{"compound": "diffusion of the Si vacancy along the coincidence interface of tetragonal MoSi2(110) with N-terminated WC-type TaN(0001)", "system": "4:9 heterointerface supercell, azimuthal angle 0.1°, misfit strain of 2.8% and 2.5% accommodated in TaN", "method": "RPBE", "remark": "the same calculation in r2SCAN missed its lab check; an idealized interface", "segregation energy from the same defect in bulk MoSi2 (negative if bound) [eV]": -1.18}
{"compound": "Ta substituted for one Ti atom 4.2 Å below the TiN(100) surface", "method": "r²SCAN+rVV10 on rescaled rev-vdW-DF2 geometries", "remark": "the same calculation in rev-vdW-DF2 missed its lab check on pure metals; run without spin, though it may be magnetic", "substitution energy (Ta taken from solid Ta, Ti returned to solid Ti) [eV]": 1.76}
{"compound": "the reaction Ir(Me-amd)(CO)2* → Ir(CO)2* + Me-amd* on Ir(111) precovered with 6.2 CH3 per nm²", "system": "1.61 nm² cell, Me-amd: N,N'-dimethylacetamidinate", "method": "rev-vdW-DF2", "remark": "a lower path may have been missed; the saddle is mainly another motion than the bond's breaking", "Ir-N distance in the transition state (breaking bond) [Å]": 2.09, "magnitude of the transition state's imaginary frequency (rigid slab) [cm-1]": 57, "net Bader charge on the adsorbate in the transition state [e]": -0.24, "zero-point correction to the forward barrier [eV]": 0.01}
{"compound": "coherent epitaxial film of Al0.25Ga0.75N on the (0001) surface of GaN", "system": "N atom (bonded to 4 Ga at 1.91 to 1.97 Å; 2.4 Å from the defect's centre; 4.3 Å into the GaN from the interface at the Ga face (0001) of GaN) at interstitial H (charge -1; 2.9 Å into the GaN from the interface at the Ga face (0001) of GaN) in a stack", "method": "r²SCAN ΔSCF on HSE06 geometries", "remark": "atoms' shifts narrowly missed their lab check; one small model of the interface; the alloy is an ordered stand-in", "core-level N 1s binding-energy shift (relative to the mean line inside the GaN without the defect) [eV]": -0.76}
{"compound": "Nb monomer at a step with a close-packed edge row on Nb(110)", "method": "transition-state theory on PBEsol", "remark": "the same calculation in r2SCAN+rVV10 missed its lab check on barriers", "rate per path of descending the step by a hop (25 °C) [s⁻¹]": 2.7e-15, "rate per path of descending the step by a hop (100 °C) [s⁻¹]": 7.2e-10, "rate per path of descending the step by a hop (250 °C) [s⁻¹]": 0.0011, "rate per path of descending the step by a hop (400 °C) [s⁻¹]": 2.9}
{"compound": "β-Ga2O3", "space_group": "C2/m", "system": "Be on Ga's site next to a vacancy of O, on the Ga site with 6 O neighbours at a mean 2.00 Å and the O site with 3 Ga neighbours at a mean 1.87 Å, net spin 1 μB at charge 0 and 0 μB at charge -1, in a metastable form at charge 0", "method": "HSE06 hybrid DFT", "remark": "one charge is never the lowest (negative U)", "mass-weighted displacement ΔQ between the charge states (0/-1) [amu^½ Å]": 3.16, "largest displacement of an atom between the charge states (0/-1) [Å]": 0.24}
{"compound": "sphalerite-structure AlN:(Sr,Hf) with 4.17 at.% Sr and 4.17 at.% Hf relative to all cations", "system": "cell and ions relaxed to zero stress, single Al44Sr2Hf2N48 SQS cell", "method": "HSE06 on r²SCAN+rVV10 geometries", "remark": "not checked against measurements", "highest filled level relative to the wurtzite phase's (aligned at the anions) [eV]": 0.58, "lowest empty level relative to the wurtzite phase's (aligned at the anions) [eV]": -0.97}
{"compound": "cubic SrTiO3 (Pm-3m) with Cl/(Cl+O) = 2.08% (1.0×10²¹ cm⁻³)", "system": "periodic charge-neutral doping, pristine r2SCAN lattice constants, SOC not included", "method": "LAK on r²SCAN geometries", "remark": "not checked against measurements; forms that distort the whole host were lower", "shift on doping of the lowest level into which the valence band edge splits [eV]": -0.084, "spectral weight of the lowest level into which the valence band edge splits [%]": 63, "shift on doping of the second-lowest level into which the valence band edge splits [eV]": 0.007, "spectral weight of the second-lowest level into which the valence band edge splits [%]": 33}
{"compound": "otherwise uncovered (110) surface of GaSb", "system": "reaction AsH3(g) + Cl* → AsH2* + HCl(g) (exchange with a surface group; the molecule's H atom bonds to the surface group's Cl atom, and the rest of the molecule stays on the surface) at a surface Ga atom, neighbouring Sb site occupied by H, cell area 1.58 nm²", "method": "r²SCAN+rVV10", "Bader charge of the reacting Cl atom at the transition state [e]": -0.35, "Bader charge of the reacting As atom at the transition state [e]": 0.23, "Bader charge of the reacting H atom at the transition state [e]": 0.34}
{"compound": "a-InGaZnO (In:Ga:Zn = 1:4:1)", "system": "Ga atom (bonded to 5 O; 3.75 Å from the defect) at an O vacancy (charge 0; the missing O was bonded to 2 Ga and 1 Zn; nearest metals Zn at 1.3 Å, Ga at 1.5 Å, Ga at 2.9 Å, Ga at 3.2 Å and Ga at 3.3 Å)", "method": "r2SCAN meta-GGA", "remark": "such values missed their lab check; a learned potential made the glass", "quadrupole coupling C_Q of ⁷¹Ga [MHz]": 11.1, "field-gradient asymmetry η": 0.24}
{"compound": "gas-phase ligand exchange between CuI and SiCl4 to form CuCl and SiCl3I", "method": "r²SCAN-D4//ωB97X-D3(BJ)", "remark": "not checked against measurements", "reaction enthalpy at 298 K [kJ/mol]": 62.9}
{"compound": "Hf0.5Zr0.5O2:Sr (Pca2₁, 3.12% cation-site substitution, 1.56% of O sites vacant for charge balance)", "system": "(111) thin film, -3% epitaxial strain, one Zr16Hf15SrO63 SQS supercell, lowest unconstrained path found for ferroelectric switching of 32 f.u.", "method": "r2SCAN meta-GGA", "remark": "not checked against measurements", "switching barrier [meV per formula unit]": 23.3}
{"compound": "isolated Mo adatom on Cu(111) with 25% W in the top layer", "method": "DFT (PBEsol)", "remark": "the adatom is metastable, as it's lower once it enters or rearranges the surface; functionals disagree on its spin; the added element's arrangement is assumed", "energy change on exchange with a surface atom [eV]": -1.737}
{"compound": "RhCl on Si-terminated MnP-type RhSi(011) (cell axes b < a < c) pre-covered with 3.8 Cl/nm²", "system": "1.58 nm² surface supercell", "method": "rev-vdW-DF2", "remark": "this method missed its lab check on clean surfaces", "formation energy (against Rh(s), HCl(g) and H2(g)) [eV]": -0.72}
{"compound": "a-InGaZnO (In:Ga:Zn = 1:3:6)", "system": "O atom (neighbours Ga at 1.84 Å (which has 4 O), Zn at 1.93 Å (4 O), In at 2.21 Å (6 O); 3.0 Å from the defect) at an O vacancy (charge +2; the missing O was bonded to 1 Ga and 3 Zn; nearest metals Zn at 2.0 Å, Zn at 2.0 Å, Ga at 2.2 Å, Zn at 2.8 Å and Ga at 3.0 Å)", "method": "LAK on r²SCAN geometries", "remark": "such values missed their lab check; a learned potential made the glass; includes a lasting rearrangement of the glass; the sign means little, as η is near 1", "quadrupole coupling C_Q of ¹⁷O [MHz]": -3.46, "field-gradient asymmetry η": 0.96}
{"compound": "carbon outdiffusion at the ruthenium (10-11) surface", "system": "C areal density 1.5 nm⁻², from the energetically preferred site 2.15–4.3 Å below the surface to that in the top 2.15 Å", "method": "rev-vdW-DF2", "remark": "this method missed its lab check", "overall barrier (without zero-point energy) [eV]": 1.62, "zero-point correction to the barrier [eV]": -0.02, "rate prefactor (300 °C) [s⁻¹]": 7.7e+12}
{"compound": "amorphous indium zinc oxide with an atomic In:Zn ratio of 1:2", "system": "O atom (bonded to 2 In and 2 Zn; 2.85 Å from the defect) at an O vacancy (charge 0; the missing O was bonded to 3 In and 2 Zn; nearest metals Zn at 1.6 Å, In at 1.9 Å, In at 2.4 Å, Zn at 2.4 Å and In at 2.7 Å)", "method": "r2SCAN meta-GGA", "remark": "such values missed their lab check; a learned potential made the glass; includes a lasting rearrangement of the glass", "quadrupole coupling C_Q of ¹⁷O [MHz]": 3.87, "field-gradient asymmetry η": 0.64}
{"compound": "reaction of the F⁻ anion with the silicon nitride model compound SiF3-NHSiH3 to break the Si–N bond under aqueous conditions", "system": "plus 2 explicit H2O, etchant conc. 1 M, proceeding associatively", "method": "ωB97M-V/SMD//B3LYP-D4", "remark": "this method missed its lab check", "electronic energy of the reactant complex relative to the separated reactants [kJ/mol]": -35.4, "electronic energy of the first transition state relative to the separated reactants (Si-F forms) [kJ/mol]": -33.9, "electronic energy of the first intermediate relative to the separated reactants (adduct) [kJ/mol]": -111.4, "electronic energy of the second transition state relative to the separated reactants (Si-O forms) [kJ/mol]": -82.7, "electronic energy of the second intermediate relative to the separated reactants (adduct) [kJ/mol]": -88.1, "electronic energy of the third transition state relative to the separated reactants (2 H transfers) [kJ/mol]": -64.0}
{"compound": "a-InGaZnO (In:Ga:Zn = 1:2:1)", "system": "O atom (bonded to 1 In and 2 Ga; 2.73 Å from the defect) at an O vacancy holding two H (charge +2; as one H on metal and a hydroxyl; the missing O was bonded to 2 In, 1 Ga and 1 Zn; nearest metals Zn at 2.0 Å, In at 2.2 Å, In at 2.3 Å, Ga at 2.5 Å and In at 3.4 Å)", "method": "r2SCAN meta-GGA", "remark": "such values missed their lab check; a learned potential made the glass", "quadrupole coupling C_Q of ¹⁷O [MHz]": 5.85, "field-gradient asymmetry η": 0.49}
{"compound": "AlI3* → AlI2* + I* on Al/Ni-terminated NiAl(110) with 8.5 preadsorbed CO per nm²", "system": "0.94 nm² surface supercell", "method": "rev-vdW-DF2", "Al-I distance in the transition state (breaking bond) [Å]": 3.48, "magnitude of the transition state's imaginary frequency (rigid slab) [cm-1]": 10, "net Bader charge on the adsorbate in the transition state [e]": 0.37, "zero-point correction to the forward barrier [eV]": 0.00}
{"compound": "monoclinic HfO2(001) on amorphous SiO2", "system": "O atom (bonded to 1 Si at 1.58 Å and 1 Hf at 2.03 Å with an angle of 114°; 3.2 Å from the defect's centre; 0.3 Å into the amorphous SiO2 from the interface) at an O vacancy with 2 Al in place of 2 Hf beside it (charge 0; 1.3 Å into the monoclinic HfO2 from the interface) in a stack", "method": "r²SCAN ΔSCF on HSE06 geometries", "remark": "atoms' shifts narrowly missed their lab check; one small model of the interface", "core-level O 1s binding-energy shift (relative to the same atom without the defect) [eV]": -0.66}
{"compound": "amorphous In-Ga oxide (In:Ga = 1:2)", "system": "O atom (bonded to 1 In and 3 Ga; to 3 Ga without the defect; 3.55 Å from the defect) at an O vacancy (charge 0; the missing O was bonded to 1 In and 2 Ga; nearest metals Ga at 1.7 Å, In at 1.8 Å, Ga at 2.4 Å, Ga at 3.4 Å and Ga at 3.4 Å)", "method": "r2SCAN meta-GGA", "remark": "not checked against measurements; a learned potential made the glass; it may ionize in a larger cell; with the core hole its sign may differ", "initial-state O 1s binding-energy shift (relative to its element's mean in the defect-free film) [eV]": 1.01, "initial-state O 1s binding-energy shift (relative to the same atom without the defect) [eV]": 0.40}
{"compound": "alpha-quartz O2Si", "system": "Zr–S complex (ZrSi–SO), charge +3, spin 1/2, about C1 symmetry, nucleus: Zr with 6 O at 1.88 to 2.63 Å, part of the defect, 3.82 Å from the atom with the most spin", "method": "r²SCAN on HSE06 geometries", "remark": "the isotropic part is numerically unsure by about 3 MHz; the isotropic part lacks core polarization; in a test radical the isotropic part was over 25% off the all-electron value", "isotropic ⁹¹Zr hyperfine coupling a [MHz]": 0.53}
{"compound": "rutile O2Sn", "space_group": "P42/mnm, no. 136", "system": "Nb–In complex (NbSn–InSn), charge +1, spin 1/2, about Cs symmetry, nucleus: Sn with 6 O at 1.99 to 2.16 Å, 2.16 Å from the atom with the most spin", "method": "PBEsol on HSE06 geometries", "net spin on the atom (in its Voronoi cell) [electrons]": -0.005}
{"compound": "the aqueous oxidation of the Si-Si bond of SiH2(SiH3)-SiH3 (a cluster model of silicon) by HO2⁻", "system": "no further explicit waters, etchant at 1 mol/L, multistep oxidation", "method": "ωB97M-V/SMD//B3LYP-D4", "remark": "this method missed its lab check; the change with temperature is unreliable; with so few waters the barrier may be far off", "Gibbs energy barrier at 80 °C (largest rise from the reactants or any minimum reached first) [kJ/mol]": 35.7, "log10 of the Eyring rate per bond in s⁻¹ (80 °C, 1 mol/L of etchant)": 7.6}
{"compound": "cubic W", "space_group": "Pm-3n, no. 223", "system": "vacancy-mediated migration of Ta, W-site substitutional–vacancy pair, vacancy also on the W site", "method": "optB86b-vdW on r²SCAN geometries", "remark": "the same calculation in r2SCAN missed its lab check on differences between solutes", "activation energy of diffusion with equilibrium vacancies [eV]": 6.50, "activation energy of diffusion at a fixed vacancy concentration [eV]": 2.89}
{"compound": "TaC", "space_group": "Fm-3m", "system": "free-standing 0.67 nm thick (100) film, 3 atomic layers, 300 K, current along [011]", "method": "PBEsol + non-self-consistent spin-orbit coupling on rescaled r²SCAN geometries", "remark": "not checked against measurements", "ballistic conductance per width (Fermi level shifted by -0.2 eV) [G₀/nm]": 6.96, "ballistic conductance per width (Fermi level shifted by -0.1 eV) [G₀/nm]": 8.00, "ballistic conductance per width (Fermi level shifted by +0.1 eV) [G₀/nm]": 8.72, "ballistic conductance per width (Fermi level shifted by +0.2 eV) [G₀/nm]": 8.96}
{"compound": "amorphous indium zinc oxide with an atomic In:Zn ratio of 5:1", "system": "O atom (neighbours Zn at 1.85 Å (which has 3 O), Zn at 1.98 Å (4 O), In at 2.08 Å (4 O); 2.38 Å from the defect) with the most spin in its sphere at interstitial H (charge 0; as H on metal; nearest metals Zn at 1.8 Å, In at 2.2 Å, In at 2.8 Å, In at 3.0 Å and Zn at 3.1 Å)", "method": "LAK on r²SCAN geometries", "remark": "a learned potential made the glass; the structure isn't a minimum in HSE06; this form is never the stable one in HSE06", "net s spin on the atom (in its PAW sphere) [electrons]": 0.006, "net p spin on the atom (in its PAW sphere) [electrons]": 0.270}
{"compound": "amorphous InGaZnO4 quenched at 3 K/ps", "system": "O atom (bonded to 2 In and 1 Ga; 2.71 Å from the defect) at an O vacancy with one H 3.6 Å away (charge -1; as H on metal; the missing O was bonded to 2 In and 1 Zn; the metals nearest to the vacant site are Zn at 1.4 Å, Ga at 1.5 Å, In at 2.4 Å, Zn at 2.9 Å and Zn at 3.5 Å)", "method": "r2SCAN meta-GGA", "remark": "such values missed their lab check; a learned potential made the glass; metals trap two of the electrons, and in HSE06 such forms are almost never as stable as charge +1", "quadrupole coupling C_Q of ¹⁷O [MHz]": 5.85, "field-gradient asymmetry η": 0.30}
{"compound": "P-site-doped AlP (F-43m) with 7.6×10²⁰ S atoms per cm³ (3.12% of that sublattice)", "system": "periodic charge-neutral doping, pristine r2SCAN lattice constants, SOC not included", "method": "LAK on r²SCAN geometries", "remark": "the same calculation in HSE06 missed its lab check", "Fermi level above the valence band edge [eV]": 2.727, "optical effective mass of the electrons [m_e]": 0.452, "unscreened plasma energy [eV]": 1.52}
{"compound": "ZrSiO4", "space_group": "I41/amd", "system": "F on O's site next to P on Si's site, charge +1, spin 1/2, about Cs symmetry, nucleus: P with 3 O at 1.54 Å, part of the defect and with the most spin", "method": "PBEsol on HSE06 geometries", "remark": "this charge is never the stable one", "net spin on the atom (in its Voronoi cell) [electrons]": 0.455}
{"compound": "AsGa", "system": "O–Be complex (OAs–BeGa), charge -1, spin 1/2, about Cs symmetry, nucleus: As with 4 Ga at 2.44 to 2.46 Å, 2.46 Å from the atom with the most spin, mean of 2 alike", "method": "HSE06 hybrid DFT", "remark": "this charge is never the stable one; the isotropic part lacks core polarization; in a test radical the isotropic part was over 25% off the all-electron value", "isotropic ⁷⁵As hyperfine coupling a [MHz]": 89.5, "axial ⁷⁵As hyperfine coupling b (A∥ = a + 2b) [MHz]": 14.2}